DFT results

hexagonal Co (space group P6_3/mmc, no. 194), random distribution of interstitial boron, 6.2 per 100 lattice sites, begun with parallel moments / PBEsol (remark: many defects may have changed form on relaxing; not fully relaxed) / typical B–B nearest-neighbor distance: 2.56 Å / typical interatomic distance from boron to the closest cobalt atom: 1.89 Å / typical Co–Co nearest-neighbor distance: 2.37 Å